Simulation summary

Within RPBE, the (114) surface of Pd2CuAg5 (I4mm) is found to have an energy of adsorption of CO (GGA-RPBE) of -1.04 eV. a Cd2Pd11Ba4H2(001) slab (C2/m) was studied in RPBE, where its energy of adsorption of CO (GGA-RPBE) equals -1.50 eV.